Computed values

rev-vdW-DF2//r²SCAN+rVV10 gives the reaction H(g) + H* → H2(g) (abstraction by a radical) at a surface Si atom at a step's edge on hydrogen-covered (000-1) face of 4H-SiC with bilayer-high surface steps (2.62 nm² cell) (remark: r2SCAN+rVV10 missed its lab check on barriers; no saddle was found) an overall reaction barrier, maximum energy rise from any state to a subsequent state, including product desorption of 0.07 eV.

rev-vdW-DF2 predicts that boron outdiffusion at the molybdenum (111) surface (1.9 B atoms/nm², from its most stable site 2.15 to 4.3 Å deep to that up to 2.15 Å deep) (remark: not checked against measurements) has an energy barrier for the entire pathway, neglecting zero-point vibrational energy of 1.50 eV, a ZPE-corrected barrier minus uncorrected barrier of -0.04 eV and a pre-exponential factor k_0 of the rate coefficient at 300 °C of 8.9e+12 s⁻¹.

rev-vdW-DF2//r²SCAN+rVV10 gives the reaction O-H* + SnMe(NMe2)3 → O-SnMe(NMe2)2* + HNMe2 (first ligand exchange) on hydroxylated rutile SnO2(110), with 4.7 terminal OH and 4.7 bridging OH per nm² (1.29 nm² cell) (remark: r2SCAN+rVV10 missed its lab check on barriers; no saddle was found; sensitive to the slab's thickness; the barrier from the intact adsorbed state is unknown) an overall reaction barrier, maximum energy rise from any state to a subsequent state, including product desorption of 0.50 eV.

RPBE//r²SCAN+rVV10 gives the reaction O-H* + Cu(acac)2 → O-Cu(acac)* + Hacac (first ligand exchange) on monoclinic HfO2(-111) with hydroxyl coverages of 2.3 OH/nm² (terminal) and 2.3 OH/nm² (bridging) (1.31 nm² cell) (remark: r2SCAN+rVV10 missed its lab check on barriers; a higher saddle may lie on the way; a lower path may exist) an overall reaction barrier, maximum energy rise from any state to a subsequent state, including product desorption of 1.74 eV.

RPBE//r²SCAN+rVV10 gives the ligand transfer F* + HBr → Br* + HF, which hands Br to a top In atom (originally bonded to 3 O and 3 F) on fluorinated In2O3(111) surface of the bixbyite phase at a F coverage of 3.4 nm⁻² (1.78 nm² cell) (remark: r2SCAN+rVV10 missed its lab check on barriers; a barrierless path may exist; a more strongly bound state lies off this path; the reagent may bind far more strongly at the surface's O) an overall activation energy with desorption included, taken as the largest climb from any state to a later one of 0.72 eV.

RPBE//r²SCAN+rVV10 predicts that the reaction O-H* + O-HfCl3* → (O)2HfCl2* + HCl (later ligand exchange; following O-H* + HfCl4 → O-HfCl3* + HCl; the grafted Hf is bonded to one O and two OH of the surface) on hydroxyl-terminated α-Al2O3(0001), 15.3 bridging OH per nm² (1.37 nm² cell) (remark: r2SCAN+rVV10 missed its lab check on barriers; a lower path may exist; the path ends above the lowest product, and the step's own rise may be far lower) has an overall reaction barrier, maximum energy rise from any state to a subsequent state, including product desorption of 1.67 eV.

HSE06-D3(BJ)//r²SCAN+rVV10 gives the ligand transfer F* + AlCl(CH3)2 → CH3* + AlFCl(CH3), which hands CH3 to a top La atom (originally bonded to 9 F; already with 2 CH3 in place of as many F) on (0001) LaF3 (1.33 nm² cell) (remark: r2SCAN+rVV10 missed its lab check on barriers; a higher saddle may lie on the way; the ligand ends on another atom) an overall activation energy with desorption included, taken as the largest climb from any state to a later one of 2.94 eV.

r²SCAN+rVV10 on rescaled rev-vdW-DF2 geometries gives diffusion of N toward the bulk at the Si/Ti-terminated TiSi(210) surface (axes b < c < a, 1.0 N atoms/nm², from its most stable site up to 2.15 Å deep to that 2.15 to 4.3 Å deep) (remark: not checked against measurements) an energy barrier for the entire pathway, neglecting zero-point vibrational energy of 1.49 eV.

r²SCAN+rVV10 on rescaled rev-vdW-DF2 geometries gives diffusion of N toward the bulk at the Al/Ru-terminated RuAl(110) surface (1.3 N atoms/nm², from its most stable site up to 2.15 Å deep to that 2.15 to 4.3 Å deep) (remark: not checked against measurements; the slab may have a lower magnetic state) an energy barrier for the entire pathway, neglecting zero-point vibrational energy of 1.54 eV.

HSE06-D3(BJ)//r²SCAN+rVV10 predicts that the ligand transfer F* + Zn(acac)2 → acac* + ZnF(acac), which hands acac to a top Zn atom (originally bonded to 4 F and 1 O) on fluorinated wurtzite ZnO(10-10), with 11.9 F per nm² (1.34 nm² cell) (remark: r2SCAN+rVV10 missed its lab check on barriers; a higher saddle may lie on the way; a lower path may exist; a more strongly bound state lies off this path; the saddle may be that of another motion; the surface is metastable, as it has a lower form) has an overall activation energy with desorption included, taken as the largest climb from any state to a later one of 1.78 eV.

r²SCAN+rVV10 on rescaled rev-vdW-DF2 geometries predicts that diffusion of Cl toward the bulk at the Ni/Si-terminated NiSi(111) surface (axes b < a < c, 1.3 Cl atoms/nm², from its most stable site on the surface to that 2.15 to 4.3 Å deep) (remark: not checked against measurements; a whole plane shifted sideways, so it may depend on the slab's size; the saddle leads to a state with a displaced host atom) has an energy barrier for the entire pathway, neglecting zero-point vibrational energy of 7.42 eV.

BEEF-vdW on rescaled rev-vdW-DF2 geometries predicts that H out-diffusion at the Si/Ti-terminated (131) face of C54-type TiSi2 (axes a < b < c, the most weakly bound atom of an adsorbed layer of 9.5 H atoms/nm² (7 per cell), with the others left on the surface, from its most stable site 2.15 to 4.3 Å deep to that up to 2.15 Å deep) (remark: not checked against measurements) has an energy barrier for the entire pathway, neglecting zero-point vibrational energy of 0.48 eV.

RPBE on rescaled rev-vdW-DF2 geometries predicts that inward diffusion of O at the Si-terminated tetragonal WSi2(112) surface (the most weakly bound atom of an adsorbed layer of 4.8 O atoms/nm² (4 per cell), with the others left on the surface, from its most stable site up to 2.15 Å deep to that 2.15 to 4.3 Å deep) (remark: not checked against measurements; a lower route may have been missed) has an energy barrier for the entire pathway, neglecting zero-point vibrational energy of 2.52 eV.

r²SCAN+rVV10 on rescaled rev-vdW-DF2 geometries predicts that diffusion of S toward the bulk at the Si/Ti-terminated Ti5Si3(0001) surface (2.1 S atoms/nm², from its most stable site up to 2.15 Å deep to that 2.15 to 4.3 Å deep) (remark: not checked against measurements; the slab may have a lower magnetic state) has an energy barrier for the entire pathway, neglecting zero-point vibrational energy of 3.81 eV.

r²SCAN+rVV10 predicts that the ligand transfer F* + AlCl(CH3)2 → CH3* + AlFCl(CH3), which hands CH3 to a top Zn atom (originally bonded to 5 F; already with 1 CH3 in place of as many F) on (110) ZnF2 (1.65 nm² cell) (remark: this method missed its lab check on barriers; a higher saddle may lie on the way; a lower path may exist; other bonds change too; the barrier may be largely the molecule's release from another site; the ligand ends on another atom) has an overall activation energy with desorption included, taken as the largest climb from any state to a later one of 2.22 eV.

HSE06-D3(BJ)//r²SCAN+rVV10 with a ωB97M-V cluster correction predicts that the etch step (*O)SiF3 + HF(g) + NH3(g) → *OH + NH3(g) + SiF4(g) (HF breaking the last Si-O back bond, with NH3 as the proton's relay; once the site has reacted with 2 HF) on α-quartz SiO2 (10-10) slab, vicinal silanol coverage 7.6 nm⁻² (1.31 nm² cell) (remark: r2SCAN+rVV10 missed its lab check on barriers; a better way to the gas may need less; a higher saddle may lie on the way; a proton is already shared or passed in the adsorbed state) has an effective barrier (largest energy rise from an earlier to a later state along the pathway, including desorption) of 1.57 eV.